DFT results

| Formula | System | Method | Remark | Molar entropy at 298 K and 1 bar referenced to the isolated reactants [J/(mol K)] |
|---|---|---|---|---|
| reactant complex of the gas-phase reaction Hf(N(CH3)2)3Cp + cyclo[NHSiH2NHSiH2] → Hf(NHSiH2NHSiH2(cyclo[CHCHCHCHCH]))(N(CH3)2)3 | singlet; second reactant: a molecular model of a silazane ring of two Si; surface modeled: silicon nitride | ωB97X-D3(BJ) | a structure keeps a stray imaginary mode | -224.5 |